Computed values

According to DFT-PBEsol, calcium at the gallium position in ZnInGaO4 [R3m] (ordered cell, defect charge -1) (remark: its small supercell probably lowers the symmetry) has an on-site force constant of Ca (softest direction) of 13.4 eV/Å², an on-site force constant of Ca (intermediate direction) of 14.5 eV/Å² and an on-site force constant of Ca (stiffest direction) of 14.5 eV/Å².